DFT results

DFT (PBE) predicts that WMoN2 (P3m1) ((11-20)-plane biaxial strain: +0.75%) has a DOS near EF (about ±0.2 eV) of 0.686 states/eV per atom, an E_strain of 1.716 meV atom⁻¹ and an avg. in-plane stress (+ = tension) of 3.212 GPa.
DFT (PBE) gives Li4Au2PbSn (R3m) a DOS near EF (about ±0.2 eV) of 0.245 states/eV per atom.
DFT-LDA predicts that HfZr4CN4 (R-3m) (under uniaxial strain of +4.5% in the [0001] direction) has a DOS near EF (about ±0.2 eV) of 0.283 states/eV per atom, an E_strain of 25.17 meV atom⁻¹ and a σ_uniaxial (tensile > 0) of 15.80 GPa.
WC predicts that Ge3C (P3m1) has a DOS near EF (about ±0.2 eV) of 0.144 states/eV per atom.
DFT-LDA predicts that MoReS2Se2 (P3m1) has a DOS near EF (about ±0.2 eV) of 0.446 states/eV per atom.
r2SCAN meta-GGA gives NaLi2 (Fd-3m) (at 2.5 GPa) a DOS near EF (about ±0.2 eV) of 0.421 states/eV per atom.
SCAN gives CrSSe (P3m1) a DOS near EF (about ±0.2 eV) of 0.461 states/eV per atom, an average Fermi velocity of 4.577 10⁵ m/s, a spin polarization around the Fermi energy of 54.34 % and a largest on-site spin moment of 2.735 μB.
PBE+D3(BJ) predicts that Pt3S2Se4 (P-3m1) (under uniaxial strain of +1.5% in the [11-20] direction) (remark: doubtful) has a DOS near EF (about ±0.2 eV) of 0.183 states/eV per atom.